First-principles data

crystal	symmetry	method	density of states at the Fermi energy [per eV per atom]
orthorhombic NiSc2Y	Pnma	DFT-r2SCAN	0.67